When an In atom (bonded to 6 O; 3.64 Å from the defect) at an O vacancy holding one H (charge -1; as H on metal; the missing O was bonded to 1 In, 2 Ga and 1 Zn; nearest metals Zn at 1.6 Å, In at 2.0 Å, Ga at 2.3 Å, In at 3.2 Å and Ga at 3.4 Å) in low-density amorphous structure of InGaZnO4 at 5.24 grams per cubic centimetre is calculated with HSE06 on r2SCAN geometries (remark: such values missed their lab check, which had only other elements; a learned potential made the glass; it may ionize in a larger cell; metals trap two of the electrons, and in HSE06 such forms are almost never as stable as charge +1), the C_Q(¹¹⁵In) is 283 MHz.